formula; case; theory; remark; result
Ge dangling bond (backed by two Si and one Ge) with added H near the interface of SiO2 on relaxed Si0.25Ge0.75(001); z = 0.9 Å into Si0.25Ge0.75, with z = 0 at interface 1; HSE06; "one site in one model; a lower structure may be missing; this method missed its lab check"; E_pass (vs. H2 molecules, EF at Si0.25Ge0.75 midgap, exothermic if negative) -0.79 eV
an O vacancy with added 2 H near the interface of amorphous Al2O3 on amorphous InGaZnO4; 5.1 Å into the amorphous Al2O3 from interface 1; r2SCAN; "one site in one model; a nearby site is lower; a lower state of another sort isn't counted; a lower structure may be missing; the passivant doesn't stay bonded at the defect; not checked against measurements"; reaction energy of passivation with H2 as the atomic reservoir, EF at midgap of amorphous InGaZnO4 (negative if exothermic) -2.09 eV